DFT results

Hf3SSe5 in R3, -1% biaxial strain in the (0001) plane by r²SCAN+D3(BJ) (remark: doubtful) => hole effective mass (harmonic mean over directions) 0.284 m_0
AlGa3N4 in Pc by vdW-DF-cx => hole effective mass (harmonic mean over directions) 0.469 m_0
In3AlGa2As6 in P31m by r2SCAN => hole effective mass (harmonic mean over directions) 0.110 m_0, polycrystalline shear modulus in the Voigt-Reuss-Hill approximation 35.02 GPa, Hill-averaged Young's modulus 88.77 GPa, elastic stiffness constant C11 112.4 GPa, elastic stiffness constant C12 42.76 GPa
BeZn3S4 in P3m1, -1% biaxial strain in the (11-20) plane by PBEsol+D3 => hole effective mass (harmonic mean over directions) 0.514 m_0